hafnium tantalum carbide Hf₂Ta₂C₃ in C2/m, no. 12 by r²SCAN → elongation of the Wulff polyhedron 1.06, equilibrium crystal shape (ECS) flatness 1.039, Wulff area fraction of the main facet family 63 %, weighted surface energy γ̄ (Wulff shape) 2.25 J m⁻², formation energy ΔE_f for a 5 nm crystallite -0.613 eV/atom, Wulff crystal sphericity 0.84
In3Se2S2 in C2/m by r2SCAN+rVV10 → elongation of the Wulff polyhedron 1.23, equilibrium crystal shape (ECS) flatness 1.26, Wulff area fraction of the main facet family 16 %, weighted surface energy γ̄ (Wulff shape) 0.401 J m⁻², formation energy ΔE_f for a 5 nm crystallite -0.606 eV/atom, Wulff crystal sphericity 0.93
mercury nickel selenide HgNi₂Se₃ in P3̄m1, no. 164 by r2SCAN+rVV10 (remark: with most of the surface rearranged) → elongation of the Wulff polyhedron 1, equilibrium crystal shape (ECS) flatness 1.878, Wulff area fraction of the main facet family 35 %, weighted surface energy γ̄ (Wulff shape) 0.73 J m⁻², formation energy ΔE_f for a 5 nm crystallite -0.236 eV/atom, Wulff crystal sphericity 0.88
platinum germanide Pt₈Ge in I4/mmm, no. 139 by r²SCAN (remark: with most of the surface rearranged) → elongation of the Wulff polyhedron 1, equilibrium crystal shape (ECS) flatness 1.02, Wulff area fraction of the main facet family 26.9 %, weighted surface energy γ̄ (Wulff shape) 1.57 J m⁻², formation energy ΔE_f for a 5 nm crystallite 0.094 eV/atom, Wulff crystal sphericity 0.97
ordered HgTe₀.₇₅Se₀.₂₅ in Pmn2₁, no. 31 by r2SCAN+rVV10 → elongation of the Wulff polyhedron 1.54, equilibrium crystal shape (ECS) flatness 1.04, Wulff area fraction of the main facet family 21 %, weighted surface energy γ̄ (Wulff shape) 0.259 J m⁻², formation energy ΔE_f for a 5 nm crystallite -0.098 eV/atom, Wulff crystal sphericity 0.92
NaGaP in C2/m by r2SCAN+rVV10 → elongation of the Wulff polyhedron 1.22, equilibrium crystal shape (ECS) flatness 1.513, Wulff area fraction of the main facet family 38 %, weighted surface energy γ̄ (Wulff shape) 0.50 J m⁻², formation energy ΔE_f for a 5 nm crystallite -0.397 eV/atom, Wulff crystal sphericity 0.84
zirconium aluminum carbide Zr₂Al₃C₄ in P6₃/mmc, no. 194 by r2SCAN+rVV10 → elongation of the Wulff polyhedron 1, equilibrium crystal shape (ECS) flatness 1.16, weighted surface energy γ̄ (Wulff shape) 2.32 J m⁻², formation energy ΔE_f for a 5 nm crystallite -0.393 eV/atom
zirconium tantalum carbide Zr₄Ta₂C₅ in C2/m, no. 12 by r²SCAN → elongation of the Wulff polyhedron 1.04, equilibrium crystal shape (ECS) flatness 1, Wulff area fraction of the main facet family 65.5 %, weighted surface energy γ̄ (Wulff shape) 1.96 J m⁻², formation energy ΔE_f for a 5 nm crystallite -0.681 eV/atom, Wulff crystal sphericity 0.82
Zn2SiO4 in Pbca by r²SCAN (remark: with most of the surface rearranged) → elongation of the Wulff polyhedron 1.18, equilibrium crystal shape (ECS) flatness 1.24, Wulff area fraction of the main facet family 30 %, weighted surface energy γ̄ (Wulff shape) 0.94 J m⁻², formation energy ΔE_f for a 5 nm crystallite -2.127 eV/atom, Wulff crystal sphericity 0.892
Pb₂MoO₅ (dilead molybdate) in C2/m, no. 12 by r²SCAN → elongation of the Wulff polyhedron 1.24, equilibrium crystal shape (ECS) flatness 1.313, Wulff area fraction of the main facet family 54 %, weighted surface energy γ̄ (Wulff shape) 0.30 J m⁻², formation energy ΔE_f for a 5 nm crystallite -1.752 eV/atom, Wulff crystal sphericity 0.88
V3B4 in Immm by r²SCAN → elongation of the Wulff polyhedron 1.07, equilibrium crystal shape (ECS) flatness 1.05, weighted surface energy γ̄ (Wulff shape) 3.22 J m⁻², formation energy ΔE_f for a 5 nm crystallite -0.653 eV/atom, Wulff crystal sphericity 0.91
iron silicide Fe₈Si in I4/mmm, no. 139 by r²SCAN → elongation of the Wulff polyhedron 1.05, equilibrium crystal shape (ECS) flatness 1, Wulff area fraction of the main facet family 28 %, weighted surface energy γ̄ (Wulff shape) 2.33 J m⁻², formation energy ΔE_f for a 5 nm crystallite 0.175 eV/atom, Wulff crystal sphericity 0.97
gadolinium cobalt gallium boride GdCo₃GaB in P6/mmm, no. 191 by r²SCAN → elongation of the Wulff polyhedron 1, equilibrium crystal shape (ECS) flatness 1.07, weighted surface energy γ̄ (Wulff shape) 1.956 J m⁻², formation energy ΔE_f for a 5 nm crystallite -0.181 eV/atom, Wulff crystal sphericity 0.96
scandium tin oxide ScSnO in P4/nmm, no. 129 by r²SCAN (remark: with most of the surface rearranged) → elongation of the Wulff polyhedron 1, equilibrium crystal shape (ECS) flatness 1.61, Wulff area fraction of the main facet family 100 %, weighted surface energy γ̄ (Wulff shape) 0.25 J m⁻², formation energy ΔE_f for a 5 nm crystallite -2.093 eV/atom, Wulff crystal sphericity 0.80
Y5W2O12 in C2/m by r²SCAN → elongation of the Wulff polyhedron 1.15, equilibrium crystal shape (ECS) flatness 1.25, Wulff area fraction of the main facet family 49 %, weighted surface energy γ̄ (Wulff shape) 1.25 J m⁻², formation energy ΔE_f for a 5 nm crystallite -3.233 eV/atom, Wulff crystal sphericity 0.90
MoGe₂ (molybdenum digermanide) in Pnma, no. 62 by r²SCAN → elongation of the Wulff polyhedron 1.06, equilibrium crystal shape (ECS) flatness 1.07, Wulff area fraction of the main facet family 26 %, weighted surface energy γ̄ (Wulff shape) 1.807 J m⁻², formation energy ΔE_f for a 5 nm crystallite 0.078 eV/atom, Wulff crystal sphericity 0.96
Co₂O(AsO₄) in I4₁/amd, no. 141 by r²SCAN → elongation of the Wulff polyhedron 1, equilibrium crystal shape (ECS) flatness 1.5, Wulff area fraction of the main facet family 53 %, weighted surface energy γ̄ (Wulff shape) 0.74 J m⁻², formation energy ΔE_f for a 5 nm crystallite -1.166 eV/atom, Wulff crystal sphericity 0.90
scandium zirconium antimonide ScZr₂Sb in Cmcm, no. 63 by r2SCAN+rVV10 → elongation of the Wulff polyhedron 1.01, equilibrium crystal shape (ECS) flatness 1.359, Wulff area fraction of the main facet family 40 %, weighted surface energy γ̄ (Wulff shape) 1.43 J m⁻², formation energy ΔE_f for a 5 nm crystallite -0.370 eV/atom, Wulff crystal sphericity 0.91
palladium telluride PdTe₅ in P2/m, no. 10 by r²SCAN → elongation of the Wulff polyhedron 1.01, equilibrium crystal shape (ECS) flatness 1.661, Wulff area fraction of the main facet family 46 %, weighted surface energy γ̄ (Wulff shape) 0.16 J m⁻², formation energy ΔE_f for a 5 nm crystallite -0.092 eV/atom, Wulff crystal sphericity 0.83
Ca3Cd4Sn4 in Immm by r2SCAN+rVV10 → elongation of the Wulff polyhedron 1.06, equilibrium crystal shape (ECS) flatness 1.085, Wulff area fraction of the main facet family 34 %, weighted surface energy γ̄ (Wulff shape) 0.74 J m⁻², formation energy ΔE_f for a 5 nm crystallite -0.309 eV/atom, Wulff crystal sphericity 0.96
Tb2SbSe in Pmmn by r2SCAN+rVV10 → elongation of the Wulff polyhedron 1, equilibrium crystal shape (ECS) flatness 1.024, weighted surface energy γ̄ (Wulff shape) 0.71 J m⁻², formation energy ΔE_f for a 5 nm crystallite -1.574 eV/atom, Wulff crystal sphericity 0.81
ordered Hg₀.₂₅Cd₀.₇₅Se in P4̄3m, no. 215 by r2SCAN+rVV10 → elongation of the Wulff polyhedron 1, equilibrium crystal shape (ECS) flatness 1, weighted surface energy γ̄ (Wulff shape) 0.42 J m⁻², formation energy ΔE_f for a 5 nm crystallite -0.503 eV/atom, Wulff crystal sphericity 0.94
Sc4Sb3 in I-43d by r2SCAN+rVV10 → elongation of the Wulff polyhedron 1, equilibrium crystal shape (ECS) flatness 1, weighted surface energy γ̄ (Wulff shape) 1.128 J m⁻², formation energy ΔE_f for a 5 nm crystallite -0.835 eV/atom, Wulff crystal sphericity 0.97
SnTa2O6 in C2/c by r²SCAN → elongation of the Wulff polyhedron 1.04, equilibrium crystal shape (ECS) flatness 1.63, Wulff area fraction of the main facet family 42 %, weighted surface energy γ̄ (Wulff shape) 0.70 J m⁻², formation energy ΔE_f for a 5 nm crystallite -2.665 eV/atom, Wulff crystal sphericity 0.861